compound; symmetry; case; method; remark; result; measured
CO2; P3121; boron substitutional on carbon (B_C), 1 in 9; PW91; -; "net spin moment of the cell 1 μB; largest spin moment on one atom 0.114 μB"; -
SnGeSi10; Cm; -; r2SCAN; -; "computed widest gap near the Fermi level 0.483 eV; computed gap between filled and empty levels 0.483 eV"; -
ordered In0.5Ga0.5Se; P3m1; sheet, 1 layer; PBE0@PBE; doubtful; electron affinity 3.82 eV; -
NbSiAs; P4/nmm; (100) surface, 5.2 Å film; r²SCAN+D3(BJ)-ATM; -; surface energy 2.31 J/m2; -
Fe-Pt-Ni compound Fe6PtNi; Fm-3m; neutral iron-on-platinum antisite (Fe_Pt), 32-atom cell; PBE; -; "mean outward shift of the defect site's first shell of neighbours -0.037 Å; largest shift of a host atom 0.037 Å"; -
MoSeTe; Pnma; sheet, 3 layers; HSE06; -; computed band gap 1.48 eV; -
SrCu2Sb2 (strontium copper antimonide); P4/nmm; neutral copper-on-antimony antisite (Cu_Sb) (4-fold site), 30-atom cell; PBE+D3(BJ); -; density of states within about 0.4 eV of the Fermi level 0.278 states/eV per atom; -
Ti2SiGe; C2/m; (010) surface, 3.7 Å film; PBE; -; work function 3.82 eV; -
ordered Ga0.75Al0.25N; Cm; neutral missing nitrogen atom (v_N) (site 3 of 4), 32-atom cell; PBEsol; -; "mean outward shift of the defect site's first shell of neighbours -0.061 Å; largest shift of a host atom 0.118 Å"; -
spinel MgRh2O4; Fd-3m; Zn substituting for Mg, 1 in 4; PBEsol; -; "lattice constant a 8.554 Å; mean distance from the doped site to its 4 nearest neighbours 2.001 Å; change in volume per atom -0.311 %"; -
CoNi3Si8 (cobalt nickel silicide); Cmmm; -; PBE; -; density of states within about 0.4 eV of the Fermi level 0.226 states/eV per atom; -
ordered Sn0.5Ge0.5S2; -; neutral missing sulfur atom (v_S) in a sheet, 24-atom cell; PBE; doubtful; electron affinity 5.33 eV; -
LiAlCo4Se8 (lithium aluminum cobalt selenide); F-43m; neutral lithium-on-cobalt antisite (Li_Co), 28-atom cell; revPBE; -; computed gap between filled and empty levels 0.000 eV; -
LaCoAl4; Pmma; -; PBEsol; -; density of states within about 0.4 eV of the Fermi level 0.299 states/eV per atom; -
YNbO4; P2/c; -; r2SCAN; -; hole mass (harmonic mean over directions) 1.777 m_e; -
alpha-quartz GeO2; -; -; PBE; -; "lattice constant a 5.086 Å; lattice constant c 5.787 Å; density 4.021 g/cm³; mean distance to the nearest neighbour 1.780 Å; shortest distance between two atoms 1.780 Å"; a = 4.987, c = 5.652 Å (α-quartz type, 299 K), density = 4.228 g/cm³ (α-quartz type, 298 K)
InGa3Te4; -; sheet; r2SCAN; -; ionization energy 5.55 eV; -
HfZr2N3 (hafnium zirconium nitride); P-3m1; carbon substitutional on nitrogen (C_N) (site 4 of 4), 1 in 18; SevenNet-l3i5 (machine-learned potential); -; substitution energy 1.88 eV; -
Li2SnN2 (lithium tin nitride); P-3m1; -; PBE0@PBE; -; computed band gap 3.48 eV; -
Pd-Mg-Sn compound Pd3Mg3Sn2; Pmm2; -; PBE; -; "lattice constant a 4.424 Å; lattice constant b 6.257 Å; lattice constant c 5.333 Å"; -
r-BN; R3m; sheet, 4 layers; LDA; doubtful; electron affinity 1.80 eV; BN (cubic, F-43m): electron affinity = -0.3 eV
hexagonal close-packed Ru; -; (11-20) surface, 8.2 Å film; PBEsol; -; work function 4.18 eV; Ru (P63/mmc): work function = 4.52 eV (mean of literature values, surface cleanliness less certain)
Sr2HfTiO6 (strontium hafnium titanium oxide); I4/m; (100) surface, 8.4 Å film; PBEsol; -; "mean distance to the nearest neighbour 2.038 Å; distance between the film's outermost nuclei 7.610 Å; shortest distance between two atoms 1.758 Å"; -
Zn3S2Se; R3m; neutral sulfur-on-selenium antisite (S_Se), 24-atom cell, from the pure elements; PBEsol; -; defect formation energy -0.35 eV; -